formula & symmetry & method & remark & lowest optical phonon at the zone centre (negative if imaginary) [cm⁻¹] \\
\hline
PbFe2Ca3O9 & P-3m1 & PET-OMat-S (machine-learned potential) & - & -197.3 \\
GeO2 & P2_1/c & DFT-PBEsol & - & 18.91 \\
AuNa2Rb2Br2Cl & P2/m & PET-OMat-S (machine-learned potential) & - & -80.65 \\
PtLi4O4 & I4/m & hybrid DFT (HSE06) & doubtful: it relaxed to a cell whose proportions differ from the given one's by over 8% & 162.7 \\